Simulation summary

When WNi (space group P4/mmm) is calculated with CHGNet 0.3.0 (machine-learned potential) (remark: without LO-TO splitting), the highest-frequency Γ mode without LO–TO splitting is 200 cm^-1. When tetragonal TeMoO6 (space group P4/mbm, #127) (at p = 10 GPa) is calculated with GLLB-SC (remark: doubtful), the mh* (harmonic average over directions) is 2.077 m_0. We ran EAM (force field) on tetragonal NiAg (space group P4/mmm, #123) (remark: without LO-TO splitting) and found that its highest-frequency Γ mode without LO–TO splitting is 223 cm^-1. When hexagonal WMoP2Cl2 (space group P-6m2, #187) is calculated with LDA (remark: doubtful: it includes the strain energy of another functional's geometry), the ΔHf is -0.30 eV/atom.